Calculated properties

trigonal MgLi5SbTe2(0001) slab (No. 164) by r²SCAN+rVV10 -> surface energy 0.34 J/m²